First-principles data

amorphous In-Ga-Zn-O (In:Ga:Zn = 1:1:4), O atom (of a hydroxyl; neighbours Zn at 2.04 Å (which has 4 O), Ga at 2.07 Å (5 O), Zn at 2.31 Å (4 O); H at 0.988 Å; 0.99 Å from the defect) at interstitial H (charge -1; as a hydroxyl; nearest metals Zn at 2.4 Å, Ga at 2.6 Å, Zn at 2.6 Å, Ga at 2.7 Å and Zn at 2.8 Å) / HSE06 ΔSCF on r2SCAN geometries (remark: a learned potential made the glass; the structure isn't a minimum in HSE06; it may ionize in a larger cell; metals trap two of the electrons, and in HSE06 such forms are almost never as stable as charge +1; includes a lasting rearrangement of the glass; without the cell's charged background, about 0.2 eV higher per unit of positive charge) / O 1s core-level binding energy shift relative to the O average in the defect-free film 0.39 eV
corundum (Al2O3), Ga_{Al}–Zn_{Al}, charge -1, atom: O with 2 Al at 1.80 to 1.88 Å, 1 Zn at 1.94 Å and 1 Ga at 2.00 Å, 1.9 Å from the defect / PBEsol ΔSCF on r2SCAN geometries (remark: such values missed their lab check) / ΔBE(O 1s) vs. defect-free bulk -0.84 eV